compound, space group, theory, quadrupole coupling size (B) [MHz], highest NQR line (B) [MHz]
B4 Ca1 Ir4, "P42/nmc, tetragonal", r2SCAN meta-GGA, 0.515, 0.269